When a (100)-oriented slab of Ni₂PdCoFe₂ (thickness ≈ 11 Å, indices referred to the ordered cell, Ir substituted for the outermost Ni) is calculated with GGA-PBEsol, the mean density of states in a window of roughly ±0.2 eV centred on E_F is 0.990 states/eV per atom, the spin polarization around the Fermi energy is -46.50 % and the largest local spin magnetic moment μ_spin is 2.996 μB.
We ran DFT-LDA on the (010) face of MgTe [Pmmn] (14.0 Å slab) and found that its ionisation energy is 5.9 eV.
When a neutral chromium-site vacancy (VCr) in Cr₄ZnCuS₈ [I4̄m2] (calculated in a cell of 28 atoms) is calculated with PBEsol+DMFT, the maximum long-time d-shell magnetic moment in the paramagnetic phase is 3.052 μB and the max. instantaneous d moment is 3.290 μB.
When a neutral Cd vacancy in BeCdSe2 [I-42d] (32-atom cell) is calculated with GGA-PBEsol (remark: doubtful: the moment doesn't fit the electron count, so bands are partly filled on this k-mesh), the theoretical max. energy gap near E_F is 1.672 eV and the theoretical HOMO-LUMO gap is 0.000 eV.